- low-density amorphous structure of InGaZnO4 at 4.75 grams per cubic centimetre, H that isn't a hydroxyl's at an O vacancy holding two H (charge +1; with one electron trapped on metals): r²SCAN (remark: not checked against measurements; a learned potential made the glass; such forms are almost never the stable ones; some sites aren't minima in HSE06) mean value of the isotropic ¹H hyperfine parameter over 4 sites 82 MHz, lowest isotropic hyperfine constant of ¹H across 4 sites 3 MHz, maximum isotropic hfc constant for ¹H (4 sites) 261 MHz, 1σ(A_iso) for ¹H over 4 sites 122 MHz
- Ge (Fd-3m), under uniaxial compression along [100], all other stress components relaxed: r²SCAN lateral strain normal to both the load axis and [010] at 12% axial compression 4.2 %, lateral strain normal to both the load axis and [010] at 14% axial compression 5.1 %, lateral strain normal to both the load axis and [010] at 16% axial compression 6.1 %, lateral strain normal to both the load axis and [010] at 18% axial compression 7.0 %, lateral strain normal to both the load axis and [010] at 20% axial compression 8.1 %, lateral strain normal to both the load axis and [010] at 22% axial compression 9.1 %
- β-Si3N4(0001) slab terminated by 6.0 NH2 and 6.0 NH per square nanometer of surface, C atom (in C6O6W; bonded to O and W; one of 5 alike) of reacted W(CO)6 (turned into C6H2NO6W (with NH2 from the slab, on Si)), surface coverage 0.67 nm⁻²: r²SCAN ΔSCF on r²SCAN+rVV10 geometries (remark: its lab check passed, but had no case like this; other products may be lower) C 1s BE (vs. E_vac of the adsorbate-free surface, one-point calibration to experiment) 290.78 eV
- CuAl2 (I4/mcm), suspended (110)-oriented film, 0.57 nm in thickness,, 5 atomic planes, both surfaces truncated at the Al plane 1.35 Å above the next Al plane, ordered array of 4.9 H adatoms per nm² on the upper surface, current in the [1-1-1] direction at 300 K: r²SCAN (remark: not checked against measurements) width-normalized ballistic conductance 6.15 G₀/nm, area-normalized ballistic conductance 0.843 ×10¹⁵ S/m², Sharvin conductance per unit area relative to the bulk value 0.883, relative conductivity σ/σ_bulk (constant-τ approximation, same τ for both) 0.558, ballistic conductance normalized to the clean-film value in the same crystallographic direction 0.796
- a rearranged form of amorphous SiO2 with free OH, after adsorbing 5.5 HCl per nm², 1.45 nm² cell: r²SCAN+rVV10 (remark: a rebuilt layer, which a real surface needn't reach; one patch of a glass that a learned potential made) valence band maximum of the slab's upper half relative to vacuum -7.84 eV, E_CBM − E_vac for the slab's top half -2.16 eV
- amorphous In-Zn oxide (In:Zn = 1:2), Zn atom (bonded to 5 O; 2.75 Å from the defect) at interstitial H (charge +1; as a hydroxyl; nearest metals Zn at 2.4 Å, Zn at 2.6 Å, Zn at 2.6 Å, In at 2.7 Å and Zn at 2.8 Å): r²SCAN (remark: not checked against measurements; a learned potential made the glass; without the cell's charged background, about 0.2 eV higher per unit of positive charge; with the core hole its sign may differ) initial-state Zn 1s core-level shift (CLS) from the mean Zn binding energy in the defect-free film 0.14 eV, Zn 1s binding energy shift without final-state effects, relative to the same atom in the absence of the defect 0.27 eV
- amorphous HfO2 with 6.7 OH per nm², reaction O-H* + HfCpCl3 → O-Hf(C5H5)Cl2* + HCl (HfCpCl3 = trichloro(cyclopentadienyl)hafnium) at a full inhibitor layer of bis(dimethylamino)dimethylsilane (bound by SiMe2(NMe2)2 + H* → SiC4H12N* + C2H7N; 1.7 per nm²), less one molecule per cell,, 1.19 nm² cell: ωB97M-V//r²SCAN+rVV10 (remark: not checked against measurements; one patch of a glass that a learned potential made) reaction energy with the products still adsorbed, referenced to the separated reactants -0.89 eV
- zinc-blende AlP (F-43m), interstitial Cl: DD-RSH-CAM closest chlorine–aluminum distance, charge state +1 2.17 Å
- non-crystalline SiO2 with 1 mol of OH per 6 mol of Si (simulation cell Si36O75H6), reaction Si-OH + NH3 → Si-NH2 + H2O of one molecule with one Si-OH bond, scission of one typical 1.61 Å bond, first shell of attacked Si: 4 O, of departing O: 1 H + 1 Si, O-centered angle involving this bond 125°: r²SCAN on r²SCAN+rVV10 geometries (remark: the same calculation in r2SCAN+rVV10 missed its lab check on reaction energies; the glass is a bond-switching model) reaction energy ΔE (from the isolated molecule and bare glass, byproduct released as gas, negative if favorable) 0.56 eV
- Ga-Zn-O in the amorphous phase (Ga:Zn at. ratio 5:1), Ga atom (neighbours O at 1.89, 1.90 and 1.99 Å; nearest metal Ga at 2.97 Å; 1.96 Å from the defect) with the most spin in its sphere at an O vacancy holding one H (charge 0; as H on metal; the missing O was bonded to 2 Ga and 1 Zn; nearest metals Ga at 1.9 Å, Ga at 2.0 Å, Zn at 2.3 Å, Ga at 3.2 Å and Ga at 3.3 Å): LAK on r²SCAN geometries (remark: a learned potential made the glass; it may ionize in a larger cell; this form is never the stable one in HSE06) integrated s spin density within the atom's PAW sphere 0.248 electrons, spin-up minus spin-down p occupancy of the atom's PAW sphere 0.139 electrons, l = 2 spin population in the atom's PAW augmentation sphere -0.007 electrons
- unmodified molybdenum (110), ordered monolayer of the alcohol C18H38O (R-OH → RO* + ½ H2, R = octadecyl): rev-vdW-DF2 (remark: this kind of calculation missed its lab check) energetically most favorable coverage on a per-molecule basis (out of 3.58, 4.09 and 4.77) 3.58 molecules/nm²
- La3Al (Pm-3m), geometry optimized at the r²SCAN level: HSE06 + Boltzmann transport with a constant relaxation time (remark: the same calculation in r2SCAN missed its lab check on Hall coefficients for a constant mean free path; the lattice has imaginary phonons at 295 K in one or more functionals) ordinary Hall effect (OHE) coefficient at 295 K (weak field, negative for electrons) -0.166 ×10⁻¹⁰ m³/C
- gaseous Ru(cod)(CO)⁻, doublet, anion of: carbonyl(1,5-cyclooctadiene)ruthenium: ωB97X-D3(BJ) shortest distance from the central ruthenium atom to a ligand carbon atom 1.873 Å, maximum centre-to-ligand Ru–C distance 2.133 Å, C-Ru-cod angle 130 degrees
- hydrogen-terminated silicon (111) with one hydrogen atom on every surface atom, band of the bend of SiH bonded to three Si (10 modes per cell) at the reacting site before the step Si-H* + SiMe3(NMe2) → Si-SiMe3* + HNMe2, slab model with a cell area of 1.2 nm²: r²SCAN+rVV10 intensity-weighted mean harmonic frequency 625 cm^-1, harmonic freq. (deuterated, H → D) 466 cm^-1
- Cu2O(111) clean surface, reaction HfCl4 → HfCl3* + Cl* (dissociative adsorption), 1.24 nm² simulation cell: r²SCAN+rVV10 (remark: not checked against measurements; the reference surface relaxed to a lower form) E_ads of the unreacted molecule (negative = bound) -3.33 eV, E_rxn (product vs. separated reactants) -3.31 eV
- clean monoclinic ZrO2(-111) surface, surface O atom (bonded to 2 Zr, and to C of the adsorbate; 0.1 Å above the adsorbate-free surface's top heavy atom) beside intact adsorbed Mo(CO)6, surface coverage 0.75 nm⁻²: r²SCAN on r²SCAN+rVV10 geometries Q_Bader of O (ground state) -1.31 e, final-state Bader charge of O, including the core-hole charge -0.79 e
- insertion channel of the gas-phase SiH2 + In(CH3)3 reaction leading to In(SiH2CH3)(CH3)2: ωB97X-D3(BJ) charge on the indium centre in the product by Hirshfeld partitioning 0.49 e, charge on the silicon centre in the product by Hirshfeld partitioning 0.14 e
- amorphous In-Ga-Zn-O (In:Ga:Zn = 3:1:2), O atom (bonded to 1 In and 2 Ga; 2.79 Å from the defect) at an O vacancy holding one H (charge +1; as H on metal; the missing O was bonded to 2 In, 1 Ga and 1 Zn; nearest metals In at 2.0 Å, In at 2.2 Å, Ga at 2.3 Å, Zn at 2.9 Å and Ga at 3.3 Å): r²SCAN (remark: such values missed their lab check; a learned potential made the glass) ¹⁷O quadrupolar coupling constant C_Q 5.32 MHz, quadrupolar asymmetry parameter η_Q 0.55
- gaseous SiMe2(OiPr), name: isopropoxodimethylsilicon: ωB97M-V//ωB97X-D3(BJ) RMS radius of the excess-electron orbital in the relaxed anion 1.9 Å
- isolated system of one neutral lithium atom and one neutral chlorine atom, lowest-energy spin-unrestricted solution found: scalar-relativistic r²SCAN expectation value of S² at a separation of 0.05 Å 0.36, expectation value of S² at a separation of 0.07 Å 0.59, expectation value of S² at a separation of 0.1 Å 2.00, expectation value of S² at a separation of 0.125 Å 2.00, expectation value of S² at a separation of 0.15 Å 2.00, expectation value of S² at a separation of 0.2 Å 0.00
- wurtzite Al0.75Sc0.25N with Gd on 16.7% of the cation sites, stress-free, one quasi-random Al28Sc12Gd8N48 cell: r²SCAN+rVV10 (remark: not checked against measurements) lattice constant a 3.352 Å, unit-cell dimension along the c axis 5.103 Å
- reaction cyclo[C(CC)CCCHCHCH]* → cyclo[C(C)CCCHCHCH]* + C* on Ru(10-15): r²SCAN+rVV10//rev-vdW-DF2 (remark: not checked against measurements) surface reaction energy ΔE, each adsorbate in its own cell -0.20 eV
- gas-phase reaction MoCl(OiPr)4 → MoCl(OiPr)3 + OiPr: a collision-limit estimate on r²SCAN-D4//PBE0-D3(BJ) (remark: not checked against measurements) log10 of the upper limit to the high-pressure-limit rate constant (s⁻¹) at 200 °C -11.8, log10 of the upper limit to the high-pressure-limit rate constant (s⁻¹) at 300 °C -6.2, log10 of the upper limit to the high-pressure-limit rate constant (s⁻¹) at 400 °C -2.3
- SiHCl3 + SiCl3 → SiHCl2 + SiCl4 (abstraction, gas phase): ωB97M-V//ωB97X-D3(BJ) κ_Eckart (highest TS, 100 °C) 1.1, κ_Eckart (highest TS, 200 °C) 1.1, κ_Eckart (highest TS, 300 °C) 1.1, κ_Eckart (highest TS, 400 °C) 1